Computed values

When BaTiS4 [C2/c] is calculated with r²SCAN (remark: doubtful), the reciprocal of the direction-averaged inverse hole effective mass is 1.144 mₑ.

We ran PET-OMat-S (machine-learned potential) on MgCuZn2Se4 [I-42m] (remark: without LO-TO splitting) and found that its maximum zone-center phonon frequency (no LO-TO splitting) is 270 cm^-1.

Experiment gives undoped CuGaTe2 (chalcopyrite, I-42d) a band gap of 1.23 eV. We ran DFT-LDA on Ge incorporated on the Cu sublattice (Ge_{Cu}) in chalcopyrite CuGaTe2 [I-42d] (site fraction 1/16) and found that its calculated largest E_g near the Fermi energy is 0.229 eV and its calculated highest occupied to lowest unoccupied eigenvalue gap is 0.000 eV.

We ran WC on a (010) slab of orthorhombic Mg2ZnSi [Amm2] (11.7 Å thick) and found that its work function Φ is 3.64 eV.

We ran DD-RSH-CAM on neutral As on the Sb site (As_{Sb}) (site 1 of 4) in monoclinic ordered AlAs0.375Sb0.625 [Pm] (supercell size: 64 atoms) and found that its calculated largest E_g near the Fermi energy is 1.509 eV and its calculated highest occupied to lowest unoccupied eigenvalue gap is 1.509 eV.

When monoclinic KYSiSe4 [P2_1] is calculated with MACE-MPA-0 (machine-learned potential), the shear modulus (VRH average) is 12.30 GPa, the Young's modulus (Voigt–Reuss–Hill average) is 31.15 GPa, the maximum zone-centre vibrational frequency of the computational cell is 428.4 cm^-1, the Poisson's ratio (Voigt–Reuss–Hill average) is 0.266, the isotropic aggregate V_P is 3.173 km/s and the speed of sound (shear waves, polycrystal) is 1.791 km/s.

When rhombohedral ZrMnZn3Cu [R3m] is calculated with r²SCAN, the orbital magnetic moment of the most magnetic element is 0.006 μ_B, the ΔE_mix vs. F-43m ZrMnZn4 and F-43m ZrMnCu4 is -27.34 meV atom⁻¹, the Poisson's ratio (Voigt–Reuss–Hill average) is 0.284, the isotropic aggregate V_P is 4.976 km/s, the speed of sound (shear waves, polycrystal) is 2.732 km/s and the Debye temperature from elastic constants is 370.0 K.

When Li substituting for Au (site 1 of 3) in Ba2Au4Sn3Sb [C222] (1 in 12) is calculated with GGA-PBEsol, the near-Fermi-level density of states (DOS, window half-width ≈ 0.4 eV) is 0.444 states/eV per atom.